First-principles data

* Cs3Sb2I9 (P-3m1): r2SCAN+rVV10 Pugh's ductility index (B/G) 1.93, longitudinal speed of sound 2.27 km/s, shear-wave speed cs 1.26 km/s, mean sound velocity vm 1.40 km/s, Debye temperature 117 K, minimum lattice contribution to the thermal conductivity 0.21 W/(m K)
* orthorhombic ZrCuKSe3 (Cmcm, no. 63): r²SCAN Pugh's ductility index (B/G) 1.63, longitudinal speed of sound 3.70 km/s, shear-wave speed cs 2.15 km/s, mean sound velocity vm 2.39 km/s, Debye temperature 245 K, minimum lattice contribution to the thermal conductivity 0.53 W/(m K)
* hexagonal Ag3Mg13 (P-6m2, no. 187): r²SCAN (remark: metallic, and in good metals electrons carry most of the heat) Pugh's ductility index (B/G) 1.62, longitudinal speed of sound 5.24 km/s, shear-wave speed cs 3.05 km/s, mean sound velocity vm 3.38 km/s, Debye temperature 368 K, minimum lattice contribution to the thermal conductivity 0.84 W/(m K)
* NaClO4·H2O (C2/c): r²SCAN Pugh's ductility index (B/G) 2.21, longitudinal speed of sound 3.48 km/s, shear-wave speed cs 1.85 km/s, mean sound velocity vm 2.07 km/s, Debye temperature 268 K, minimum lattice contribution to the thermal conductivity 0.76 W/(m K)
* orthorhombic In11Ni6Pr5 (Cmmm, no. 65): r²SCAN (remark: metallic, and in good metals electrons carry most of the heat) Pugh's ductility index (B/G) 1.92, longitudinal speed of sound 4.16 km/s, shear-wave speed cs 2.31 km/s, mean sound velocity vm 2.57 km/s, Debye temperature 275 K, minimum lattice contribution to the thermal conductivity 0.63 W/(m K)
* monoclinic GaBa3Sb (C2/m, no. 12): r2SCAN+rVV10 (remark: metallic, and in good metals electrons carry most of the heat) Pugh's ductility index (B/G) 2.12, longitudinal speed of sound 2.69 km/s, shear-wave speed cs 1.45 km/s, mean sound velocity vm 1.62 km/s, Debye temperature 140 K, minimum lattice contribution to the thermal conductivity 0.26 W/(m K)
* tetragonal Ir5ScY4 (P4/mmm, no. 123): r²SCAN (remark: metallic, and in good metals electrons carry most of the heat) Pugh's ductility index (B/G) 2.84, longitudinal speed of sound 4.27 km/s, shear-wave speed cs 2.09 km/s, mean sound velocity vm 2.35 km/s, Debye temperature 261 K, minimum lattice contribution to the thermal conductivity 0.65 W/(m K)
* β-erbium dihydride (Fm-3m, no. 225): r²SCAN (remark: metallic, and in good metals electrons carry most of the heat) Pugh's ductility index (B/G) 1.48, longitudinal speed of sound 4.57 km/s, shear-wave speed cs 2.73 km/s, mean sound velocity vm 3.02 km/s, Debye temperature 403 K, minimum lattice contribution to the thermal conductivity 1.1 W/(m K) [experimental value: Debye temperature 381 K]